Formula  Symmetry  Method  Energy separation between the two highest valence bands [eV]
CsRb2Pb2Br7  C2/m, No. 12  r²SCAN+rVV10  0.29